First-principles data

Calculations on GaVTe4 (space group P-6m2) (lattice fixed to that of AlVTe4) with vdW-DF-cx yield a magnetic moment of 0.1 μB per atom.

Calculations on CoFe (space group Amm2) with revPBE yield a magnetic moment of 2.2 μB per atom. In the lab, CoFe (Pm-3m) shows a saturation moment per atom of 2.5 μB (0 K).

Calculations on FeIrNi2 (space group Pmm2) (+0.5% [010] uniaxial strain) with DFT (PBE) yield a magnetic moment of 1.0 μB per atom.

With r2SCANh, we obtain for nickel iodide (space group C2/m) (-2.4% [100] uniaxial strain) a magnetic moment of 0.0 μB per atom.